DFT results

HISS run on Al3InTe4 [I-42m] (remark: doubtful: the cell and its end members may not have kept one structure) finished: ΔH_mix relative to InTe (I4/mcm) and AlTe (I4/mcm) = 98.97 meV atom⁻¹